Computed values

transfer of one hydrogen atom from N₂H₄* to the surface, leaving NH₂NH*, on Mo(110) initially covered with 1.7 Cp rings/nm², lateral cell area: 1.75 nm² by r2SCAN+rVV10//rev-vdW-DF2 (remark: not checked against measurements) => reaction energy for separately adsorbed reactants and products -1.42 eV
Ru(0001) + 4.0 Cl nm⁻² (terrace), etch step *RuO2Cl + *Cl → RuO2Cl2(g) (the Ru is an adatom, and takes Cl from the terrace), A = 1.01 nm² per surface cell by rev-vdW-DF2//r2SCAN+rVV10 (remark: not checked against measurements; a structure isn't fully relaxed) => ΔE_r to the lowest-energy adsorbed product found 0.19 eV, desorption energy of the gaseous product from its lowest adsorbed form found 5.28 eV